Calculated properties

Task: estimate the HSE06 result for Cu2 Ge1 La1 Si1 [I4mm].
Answer: average DOS within approximately ±0.2 eV of the Fermi level 0.240 states/eV per atom, G_VRH 65.48 GPa, Young's modulus (Voigt–Reuss–Hill average) 162.0 GPa, elastic stiffness coefficient c11 189.9 GPa, elastic stiffness coefficient c12 43.64 GPa and elastic stiffness coefficient c13 76.18 GPa

Q: What does r2SCAN give for Ca1 Ga1 Pt2 Sr1 [Imm2] ((010)-plane biaxial strain: -1.5%, cell clamped out of plane)?
A: The average nearest-neighbor distance is 2.759 angstrom, the minimum distance from Ca to its nearest neighbors is 3.070 angstrom and the maximum distance from Ca to its first-shell neighbors is 3.675 angstrom.

Task: estimate the r2SCAN result for S2 Se2 Sn5 Te1 [R3m] (constrained to the Ge₅S₂Se₂Te lattice) (remark: without LO-TO splitting).
Answer: top zone-centre optical mode 228 cm⁻¹

Task: estimate the SevenNet-l3i5 (machine-learned potential) result for damiaoite (PtIn₂) (+3% [110]/[001] shear strain).
Answer: lowest optical-branch frequency at the BZ center (negative for an imaginary mode) 109.7 cm⁻¹

Q: What does PBEsol give for Mg2BN2Cl [C2/c]?
A: The harmonic average of the effective mass of holes over crystal directions is 1.730 m0, the G_VRH is 24.56 GPa, the Young's modulus (Voigt–Reuss–Hill average) is 65.96 GPa, the VRH Poisson's ratio is 0.343 and the longitudinal wave velocity of the polycrystalline aggregate is 6.699 km/s.

Experimentally, LiBO2 (P21/c) has a formation enthalpy of -1032.2 kJ/mol (298.15 K).
Task: estimate the LDA result for LiBO2 [I-42d] (remark: doubtful: it includes the strain energy of another functional's geometry).
Answer: E_f -2.77 eV/atom

Task: estimate the PET-OMat-S (machine-learned potential) result for Al1 As3 In3 P1 [Pmm2] (under 2 GPa).
Answer: volume 26.2 Å³/atom

Task: estimate the r2SCAN result for Al1 C3 Ga2 W6 [Cm].
Answer: average DOS within approximately ±0.4 eV of the Fermi level 0.567 states/eV per atom and enthalpy of mixing ΔH_mix from the R3m end members W₂GaC and W₂AlC 3.230 meV atom⁻¹

Task: estimate the HSE06 result for Cs1 N1 O2 [C2] (remark: doubtful).
Answer: electron band mass 3.86 m0

Q: What does LDA give for Fe1 Mg1 N1 Ni2 [P4/mmm]?
A: The magnetic moment is 0.29 Bohr magnetons per atom.

Q: What does SG4 give for Cl5 F1 Na2 Sn1 [Cm]?
A: The harmonic average of the effective mass of holes over crystal directions is 4.423 m0.

Q: What does PBEsol give for WVC2 [P31m] (remark: without LO-TO splitting)?
A: The top zone-centre optical mode is 785 cm⁻¹.

Q: What does HSE06 give for AlGa2B2P5 [Imm2]?
A: The density is 3.454 g cm⁻³, the average nearest-neighbor distance is 2.113 angstrom, the lattice parameter a is 3.564 angstrom, the b-axis length is 18.33 angstrom, the lattice parameter c is 5.047 angstrom and the avg. distance from Al to its 4 NNs is 2.331 angstrom.

Q: What does PBEsol give for W2Ru3Ir3 [Amm2]?
A: The E_f is -0.28 eV/atom.

Q: What does PET-OMAD-S (machine-learned potential) give for Hg2 Pb1 S4 Zn1 [I-42m] (constrained to the CdHg₂ZnS₄ lattice) (remark: without LO-TO splitting)?
A: The top zone-centre optical mode is 335 cm⁻¹.

Q: What does PBEsol give for Lu4SnC2As [P-6m2]?
A: The E_f is -0.74 eV/atom.

Task: estimate the PBEsol result for In5 Ir1 Zr1 [P4/mmm].
Answer: elastic stiffness coefficient c33 147.5 GPa, elastic stiffness coefficient c44 37.77 GPa, VRH Poisson's ratio 0.326, longitudinal wave velocity of the polycrystalline aggregate 3.977 km/s, polycrystalline transverse sound velocity 2.019 km/s and θD^el 242.7 K

Q: What does r2SCAN give for Cl6 Cs1 In1 K2 [R3] (biaxially strained by -1% in the (0001) plane) (remark: without LO-TO splitting)?
A: The top zone-centre optical mode is 267 cm⁻¹.

Task: estimate the PBEsol result for F6 In2 Mg1 Zn1 [Fm-3m].
Answer: volume 13.6 Å³/atom

Q: What does HSE06 give for Co4 Fe3 Ga1 [P4/mmm]?
A: The lowest optical-branch frequency at the BZ center (negative for an imaginary mode) is 167.5 cm⁻¹.

Q: What does MACE-MPA-0 (machine-learned potential) give for Ga1 Ge2 Y1 [P4/mmm]?
A: The volume is 20.1 Å³/atom.

Task: estimate the r2SCAN result for Al5 Ru3 [P4mm].
Answer: bulk resistivity at room temperature 39.2 micro-ohm cm

Task: estimate the r2SCAN result for Al1 Ba4 Ga3 O10 [Fmm2].
Answer: E_f -2.56 eV/atom

Q: What does HSE06+D3 give for Cl1 I3 Mg2 [Pm]?
A: The maximum zone-centre vibrational frequency of the computational cell is 285.3 cm⁻¹.

Task: estimate the PBEsol result for F1 Mg1 O4 P1 Sr1 [C2/c] (constrained to the CaMgPO₄F lattice).
Answer: lowest optical-branch frequency at the BZ center (negative for an imaginary mode) 35.34 cm⁻¹, average electronic part of the relative permittivity 2.820 and n_avg (long-wavelength limit, mean over directions) 1.679

Q: What does r²SCAN+SOC give for Hf1 Sc1 Zn4 [P4/mmm]?
A: The average DOS within approximately ±0.2 eV of the Fermi level is 0.610 states/eV per atom.

Task: estimate the HSE06 result for Al1 Ga3 P2 Sb2 [P3m1] (under uniaxial strain of +1% in the [11-20] direction).
Answer: E(ε) − E(0) 0.762 meV atom⁻¹ and uniaxial stress σ (positive in tension) 1.003 GPa

Task: estimate the r2SCAN result for Be1 Cd2 Se1 Te3 Zn1 [Amm2].
Answer: electron band mass 0.13 m0

Task: estimate the MS1 result for Ga1 Nb1 O4 [P2₁2₁2].
Answer: electron band mass 1.13 m0

Task: estimate the TM result for Mg1 Pb2 S1 Se2 [P-3m1].
Answer: electron band mass 0.26 m0

Q: What does r²SCAN+SOC give for Cu1 In3 La1 [I4mm]?
A: The average DOS within approximately ±0.2 eV of the Fermi level is 0.314 states/eV per atom.

Task: estimate the DD-RSH-CAM result for Ca3 Mg1 O4 [Cmmm].
Answer: computed Eg (direct) 7.360 eV